DFT results

compound; space group; case; theory; remark; result
KFeMo₂O₈; P3̄m1, trigonal; (101̄0) face, 9.8 Å film; r2SCAN+rVV10; -; electron affinity (EA) 4.77 eV
ZnS; Cm, monoclinic; substitutional Si on the S site (Si_S) (site 4 of 5), 1 in 20; DFT (r2SCAN); doubtful; ΔE_sub 4.71 eV
TlMnCl₃; Pnma, orthorhombic; (010) face, 3.8 Å film; hybrid DFT (HSE06); -; electron affinity (EA) 2.37 eV
BiAsSe; Pnma; (110) surface, 7.0 Å film; DFT (r2SCAN); -; calculated lowest direct bandgap 0.513 eV
In₂GaAs₃; R3, rhombohedral; -; r2SCAN-L; -; calculated energy gap between occupied and unoccupied states 0.000 eV
TiNb₂Ga₄; I4/mmm, tetragonal; (101) face, 4.2 Å film; DFT (r2SCAN); -; average DOS within approximately ±0.2 eV of the Fermi level 0.710 states/eV per atom
TiRuSi; Pnma, orthorhombic; (010) face, 3.9 Å film; DFT (r2SCAN); -; average DOS within approximately ±0.2 eV of the Fermi level 0.644 states/eV per atom
Au₅Cu₄; I4/mmm, tetragonal; -; SevenNet-0 (machine-learned potential); -; "elastic stiffness c44 32.70 GPa; Poisson's ratio (Hill) 0.433; isotropic aggregate V_P 3.357 km s⁻¹; aggregate shear-wave velocity V_S 1.150 km s⁻¹; θ_D from elastic constants 156.4 K"
Y₂GeCl₂; -; neutral Cl antisite on the Ge site (Cl_Ge) in a sheet, 45-atom cell; DFT (PBEsol); -; average DOS within approximately ±0.4 eV of the Fermi level 0.231 states/eV per atom
Ir3Si2; P-3m1; -; HSE12; -; average DOS within approximately ±0.2 eV of the Fermi level 0.160 states/eV per atom
CuAl2-type FeSn₂; -; substitutional Ti on the Fe site (Ti_Fe), 1 in 8; DFT (r2SCAN); not the ground state; ΔE_sub -0.94 eV
Ba₂CaAu; P4/mmm, tetragonal; substitutional Cu on the Au site (Cu_Au), 1 in 8; r2SCAN+SOC; -; ΔE_sub 1.76 eV
Sr₂ScTaO₆; C2/m, monoclinic; substitutional Ca on the Sr site (Ca_Sr), 1 in 6; r2SCANh; -; "calculated largest gap near E_F 4.886 eV; calculated energy gap between occupied and unoccupied states 4.886 eV"
V₃Ir₄Al₈; Pm3̄m, cubic; neutral vanadium vacancy (Vac_V), 30-atom cell, from the pure elements; DFT (PBEsol); -; defect formation enthalpy ΔH_f 0.04 eV
Cs₂NaTiBr₆; Fm3̄m, cubic; (110) face, 11.5 Å film; hybrid DFT (HSE06); -; ionization potential 6.08 eV
PtIn₅; C2/m, monoclinic; substitutional Sn on the In site (Sn_In) (site 3 of 4), 1 in 20; DFT (PBEsol); -; "lattice constant a 9.893 Å; unit-cell parameter b 9.901 Å; lattice parameter c 7.425 Å; average distance from the dopant site to its 9 nearest neighbors 3.091 Å; change in cell volume per atom 0.233 %"
Mg₂Ga; P6̄2m, hexagonal; substitutional Ca on the Mg site (Ca_Mg) (13-fold site), 1 in 18; DFT (r2SCAN); doubtful; average DOS within approximately ±0.4 eV of the Fermi level 0.297 states/eV per atom
ordered Zr₀.₅Ti₀.₅Se₂; P2/m, monoclinic; substitutional Bi on the Zr site (Bi_Zr), 1 in 4; r2SCAN+rVV10; -; average DOS within approximately ±0.4 eV of the Fermi level 0.272 states/eV per atom
Ca₄BiTe₂Br; I4/mmm, tetragonal; -; hybrid DFT (HSE06); -; calculated lowest direct bandgap 1.821 eV
Nb₂CuAl₃; R3̄m, rhombohedral; substitutional Pb on the Al site (Pb_Al), 1 in 12; DFT (PBEsol); doubtful; ΔE_sub 2.53 eV
Mg₂Sn₃ZnO₆; Pm, monoclinic; neutral Mg vacancy (V_Mg) (site 2 of 2), 24-atom cell; r2SCAN+D3(BJ); -; "average nearest-neighbor outward relaxation at the defect site 0.116 Å; maximum atomic displacement in the host lattice 0.430 Å"
Pt₈Pd; -; thin film exposing the (110) face, about 12 Å thick ({100} on the underlying cubic axes); DFT (PBEsol); -; work function 5.79 eV
ZrTiS4; P2/m; sheet, 2 layers; HSE06+D3; -; ionization potential 6.67 eV
Ba2AuCu; Fm-3m; (110) surface, 8.2 Å film; DFT (r2SCAN); -; γ_surf 0.50 J/m2